Q: What does r2SCAN+rVV10 give for Rb2NaAcBr6 (space group P2_1/c)?
A: The theoretical band-gap energy is 5.24 eV.

Q: What does r²SCAN give for AgCu3O4 (space group P4_2/m)?
A: The electron effective mass in the ab plane is 6.9 m₀ and the electron effective mass along [001] is 0.86 m₀.

Task: estimate the r2SCAN+rVV10 result for Tl2SeS4 (space group C2/m).
Answer: sulfur 3p band centre (filled states only, valence band top at zero) -3.64 eV

Q: What does r2SCAN+rVV10 shifted to the HSE06 gap give for spinel Lu2CdSe4?
A: The RI (long-wavelength limit) is 2.53, the optical dielectric constant is 6.40, the 589 nm refractive index is 2.69, the energy at which direct absorption first reaches 1 per micrometre is 1.66 eV, the theoretical excess of the optical onset over the energy gap is 0.15 eV and the energy at which direct absorption first reaches 10 per micrometre is 3.54 eV.

Task: estimate the r2SCAN+U+rVV10 result for MnInBr3 (space group Pnma).
Answer: first-neighbor distance r(Mn–Br) 2.61 Å and first-neighbor distance r(In–Br) 3.19 Å

Q: What does r2SCAN+rVV10 give for Na3AcBi2Se6 (space group C2/m)?
A: The theoretical direct gap E_g^dir is 2.53 eV and the bandgap calculated with spin–orbit coupling (SOC) is 1.69 eV.

Q: What does r2SCAN+rVV10 give for C24H12B2N4O4 (space group P-1)?
A: The B-site V_zz is 2.79 ×10²¹ V/m², the electric field gradient asymmetry η at the boron nucleus is 0.84, the modulus of the boron nuclear quadrupole coupling e²Qq/h is 2.74 MHz and the highest nuclear quadrupole resonance frequency of boron is 1.52 MHz.

Task: estimate the r²SCAN result for La3Mg7Ir4 (space group C2/m).
Answer: average La Bader charge 1.35 e, average Mg Bader charge 1.37 e and average Ir Bader charge -3.41 e

Q: What does r2SCAN + spin-orbit coupling give for RbBrCl4 (space group P-1)?
A: The spin-splitting energy ΔE (VB) is 0.00 meV, the spin-splitting parameter α of the valence band is 0.00 eV Å, the spin-orbit-induced spin splitting in the conduction band is 0.00 meV and the CB spin-splitting coefficient α is 0.00 eV Å.

Task: estimate the r2SCAN+rVV10 result for C6H4CuN4O2 (space group P2_1/c).
Answer: single-crystal elastic constant C44 16.6 GPa, single-crystal elastic constant C55 8.9 GPa, single-crystal elastic constant C66 11.3 GPa, single-crystal elastic constant C15 -3.0 GPa, single-crystal elastic constant C25 3.9 GPa and single-crystal elastic constant C35 -3.1 GPa

Q: What does r²SCAN give for Sc3NbNi8 (space group R3m)?
A: The g(E_F) is 0.83 per eV per atom.

Task: estimate the r2SCAN+rVV10 result for ordered W0.5Mo0.5Se1.5S0.5 (space group P-6m2).
Answer: modulus of the sulfur nuclear quadrupole coupling e²Qq/h 9.31 MHz and highest nuclear quadrupole resonance frequency of sulfur 4.66 MHz